crystal	space group	case	functional	remark	result
Ga-Sn-Bi compound Ga2Sn2Bi	I4/mmm, #139	(101) surface plane, slab thickness = 3.8 Å	r²SCAN+rVV10	-	work function φ 4.33 eV
strontium copper oxide SrCu2O4	I41/a, #88	Se-for-O substitution, 1/16 substitution	DFT-HSE06	-	substitutional energy 2.66 eV
HfNb3C2N2	Cm, #8	neutral C antisite on the N site (next to 2 Hf and 4 Nb), supercell size: 32 atoms, reference: pure elements	PET-OMat-S (machine-learned potential)	-	formation energy 1.51 eV
Ti-V compound TiV7	R-3m, #166	Hf-for-Ti substitution, 1/4 substitution	DFT-r2SCAN	-	DOS near EF (about ±0.4 eV) 1.567 states/eV per atom
InGa4As4Sb	Imm2, #44	(100) surface plane, slab thickness = 8.3 Å	HSE12	-	computed direct gap Eg,dir 1.630 eV
nickel molybdenum oxide NiMoO4	Cmcm, #63	(110) surface plane, slab thickness = 14.1 Å	DFT-HSE06	-	mean NN distance 1.793 angstrom; film thickness (nucleus to nucleus) 12.58 angstrom; shortest interatomic distance 1.713 angstrom
iron nickel antimonide FeNiSb6	C2/m, #12	neutral Sb self-interstitial, supercell size: 32 atoms, reference: pure elements	DFT-HSE06	doubtful: it includes the strain energy of another functional's geometry	formation energy 1.63 eV
Nb-W-Pt-Al compound Nb3W3PtAl	R3, #146	-	BEEF-vdW	-	volume 16.6 Å³/atom